DFT results

Calculations on INi2Y2 (#194) with r²SCAN+rVV10, from the Fermi surface yield a mean intraband plasma frequency of 2.10 eV.

With r²SCAN, from the Fermi surface, we obtain for antiperovskite Fe3RhN (Pm-3m) a mean intraband plasma frequency of 3.35 eV.

Calculations on AgPdTh (#139) with PBE, from the Fermi surface yield a mean intraband plasma frequency of 3.50 eV.

Calculations on Fe3GeRu4 (#229) with r²SCAN, from the Fermi surface yield a mean intraband plasma frequency of 3.83 eV.